Calculated properties

one H sitting in an O vacancy of amorphous Ga-Zn oxide having Ga:Zn = 1:2, site mean, EF set to the CBM, μ values = ½E(O2) and ½E(H2); hybrid DFT (HSE06) (remark: a learned potential made the glass; not checked against measurements; some of its traps are shallow in r2SCAN, and may ionise in a larger cell); formation energy in charge state -1 4.26 eV
Al(N(CH3)2)F adsorbed on Al/Ni-terminated NiAl(110); rev-vdW-DF2 (remark: this method missed its lab check); energy of formation from Al(s), CH4(g), NH3(g), HF(g) and H2(g) -1.51 eV
Ti(CH3CH(CH3)O)3(CH3C(CH3)O) adsorbed on Si-terminated C49-TiSi2(021) (axes a < c < b); RPBE//rev-vdW-DF2 (remark: the same calculation in rev-vdW-DF2 missed its lab check); formation energy referenced to solid Ti and gas-phase CH4, H2O and H2 7.41 eV
Al(CH3CH(CH3)O)(C2H5) adsorbed on Al-terminated γ-TiAl(110); r2SCAN+rVV10//rev-vdW-DF2 (remark: the same calculation in rev-vdW-DF2 missed its lab check; the slab's lower magnetic state isn't used); formation energy referenced to solid Al and gas-phase CH4, H2O and H2 1.11 eV
F_O defect in a-In-Ga-Zn-O with a cation ratio of In:Ga:Zn = 1:3:6, EF at CBM, vs. ½F2 and ½O2, original O-site coordination: 1 Ga (1.79 Å) + 2 Zn (1.90, 2.00 Å); hybrid DFT (HSE06) (remark: a learned potential made the glass; not checked against measurements; one site in one model); formation energy in charge state -1 0.54 eV
SiHN(CH3)2 adsorbed on the Si-terminated (10-11) surface of hexagonal MoSi2; optB88-vdW//rev-vdW-DF2 (remark: the same calculation in rev-vdW-DF2 missed its lab check); formation energy (gas-phase reference states: CH4, NH3, SiH4, H2) 0.10 eV
cyclo[CH(SiI)CHCHCHCH] on Ru/Si-terminated CsCl-type RuSi(110); r2SCAN+rVV10//rev-vdW-DF2 (remark: the same calculation in rev-vdW-DF2 missed its lab check); formation energy (gas-phase reference states: HI, SiH4, CH4, H2) 3.70 eV
an O vacancy near the interface of amorphous SiO2 on amorphous InGaZnO4 (model 2), 4.4 Å into the amorphous SiO2 from interface 1, at a site bonded to 2 Si, Fermi level at the VBM of amorphous InGaZnO4, against O2 molecules; hybrid DFT (HSE06) (remark: one site in one model; a nearby site is lower; a lower state of another sort isn't counted; not converged with the cell's size; not checked against measurements); defect formation energy in charge state +2 2.08 eV
Mo2N(001) slab (β phase, Mo/N termination) with MoO(NH2)Cl2 adsorbed; r2SCAN+rVV10//rev-vdW-DF2 (remark: the same calculation in rev-vdW-DF2 missed its lab check); energy of formation from Mo(s), HCl(g), NH3(g), H2O(g) and H2(g) -6.22 eV
F on O's site in amorphous In-Zn oxide (In:Zn = 1:1), at an O site originally bonded to Zn at 1.86 Å, Zn at 1.88 Å, In at 2.07 Å, Fermi level at the conduction band minimum, against ½F2 and ½O2; DFT (r2SCAN) (remark: a learned potential made the glass; not checked against measurements; one site in one model; in a larger cell the conduction band may take its electrons); formation energy in charge state -1 0.51 eV
Ir(PF3)2 adsorbed on Si-terminated IrSi(011) (axes b < a < c); optB88-vdW//rev-vdW-DF2 (remark: the same calculation in rev-vdW-DF2 missed its lab check); formation energy referenced to solid Ir and gas-phase HF, PH3 and H2 -5.91 eV
PH adspecies on the Si termination of Mo5Si3(110); rev-vdW-DF2 (remark: this method missed its lab check; some starts fell apart, so it may be short-lived); formation energy (reference species: PH3(g), H2(g)) -1.22 eV